Calculated properties

Calculations on TaNbTi (#74) with DFT-HSE06 yield a calculated energy gap of 0.0 eV.
Calculations on Nb2MoW (#44) with vdW-DF3-opt2 yield a calculated energy gap of 0.0 eV.
Calculations on ScPb (#11) with BEEF-vdW yield a calculated energy gap of 0.0 eV.
Calculations on HfCoZn (#63) with HSE12s+SOC yield a calculated energy gap of 0.0 eV.
With DFT-PBEsol, we obtain for KMg4Sb3 (#123) (P = 2 GPa) a calculated energy gap of 0.4 eV.
Calculations on TaTi2Si3C6 (#156) with vdW-DF2 yield a calculated energy gap of 0.0 eV.
Calculations on SrCaMgS3 (C2/c) with M08-HX yield a calculated energy gap of 5.6 eV.
With r²SCAN+SOC, we obtain for In4NPAs2 (#160) a calculated energy gap of 0.0 eV.
With M05-2X, we obtain for BaB2SiSe6 (#1) a calculated energy gap of 5.5 eV.
Calculations on Y2CuZnAs2O2 (#115) ((110)-plane biaxial strain: +0.8%) with DFT (LDA) yield a calculated energy gap of 0.0 eV.
With DFT (LDA), we obtain for BiScO2S (P4mm) a calculated energy gap of 1.6 eV.
Calculations on Pt2Se3Te (#156) (uniaxial strain ∥ [1-100]: +1%) with HSE06+D3(BJ) yield a calculated energy gap of 0.0 eV.
Calculations on MgSe2 (Pnnm) with HISS+SOC yield a calculated energy gap of 2.6 eV.
With rVV10, we obtain for SnPtS2Te2 (#156) (remark: doubtful: it relaxed to a cell whose proportions differ from the given one's by over 8%) a calculated energy gap of 0.0 eV.
With DFT-HSE06, we obtain for CrZrAs2 (#164) a calculated energy gap of 0.0 eV.
With DFT-r2SCAN, we obtain for NbMo2Si6 (#21) ((001)-plane biaxial strain: +2%) a calculated energy gap of 0.0 eV.
With DFT-HSE06, we obtain for SrCaO2 (#115) a calculated energy gap of 3.9 eV.
With DFT-HSE06, we obtain for Ni3In2Ge (#191) ((11-20)-plane biaxial strain: -2.4%) a calculated energy gap of 0.0 eV.
With HSE12, we obtain for LaAlTa2O8 (#44) a calculated energy gap of 5.0 eV.
With HSE12s, we obtain for Si2S3O (C2) (+2% biaxial strain in the (010) plane) a calculated energy gap of 4.5 eV.
Calculations on Sb (I4/mmm) with HSE03 yield a calculated energy gap of 0.0 eV. Measurements on Sb (amorphous) find a band gap of 0.1 eV.
Calculations on MgLi2SiSe4 (#121) with HISS+SOC yield a calculated energy gap of 3.8 eV.
With DFT-PBEsol, we obtain for SrCa5Sb3At3 (Cm) (at 6 GPa) a calculated energy gap of 0.6 eV.
Calculations on Co4AlIn2Ge (#47) with PBEsol+SOC yield a calculated energy gap of 0.0 eV.
With DD-RSH-CAM, we obtain for Ca2InPN4 (#31) a calculated energy gap of 2.7 eV.
With DFT-PBEsol, we obtain for SrAg2GaSn (C2) (remark: doubtful: it relaxed to a cell whose proportions differ from the given one's by over 8%) a calculated energy gap of 0.0 eV.
With r²SCAN+D4, we obtain for AlInO2Cl2 (#25) a calculated energy gap of 3.9 eV.
Calculations on Ag4Pd4Ge (#139) (same cell size and shape as Cu4Ag4Ge) with HISS yield a calculated energy gap of 0.0 eV.
Calculations on Cu2PdZn4 (I4/mmm) (on the lattice of Ir2PdZn4) with BEEF-vdW yield a calculated energy gap of 0.0 eV.
With GW (G0W0@PBEsol), we obtain for HfZrPtS6 (#156) a calculated energy gap of 1.4 eV.
With DFT-r2SCAN, we obtain for Bi2Si2O7 (#12) a calculated energy gap of 2.7 eV.
Calculations on Ag2ZnCl4 (#121) with DFT-HSE06 yield a calculated energy gap of 3.9 eV.